Simulation summary

| Compound | Symmetry | Theory | Result |
|---|---|---|---|
| CdCaLi2Cl6 | #146 | r2SCAN meta-GGA | Li–Cl nearest-neighbor distance 2.47 Å; Cd–Cl nearest-neighbor distance 2.60 Å; Ca–Cl nearest-neighbor distance 2.70 Å |
| HfSb | #63 | r2SCAN meta-GGA | volume-specific absorption cross-section σ_abs/V of a small sphere in H₂O (400–700 nm) 12 μm²/μm³; volume-specific absorption cross-section σ_abs/V of a small sphere in H₂O (700–1350 nm) 4.2 μm²/μm³ |
| Ga3PtY3Ge2 | #189 | r2SCAN meta-GGA | 11 component of the elastic stiffness tensor in Voigt notation 112 GPa; 12 component of the elastic stiffness tensor in Voigt notation 83.5 GPa; 13 component of the elastic stiffness tensor in Voigt notation 61.1 GPa; 33 component of the elastic stiffness tensor in Voigt notation 187 GPa; 44 component of the elastic stiffness tensor in Voigt notation 71.3 GPa |
| dicesium pentasulfide (Cs2S5) | #19 | HSE06 hybrid DFT | calculated band gap Eg 2.71 eV |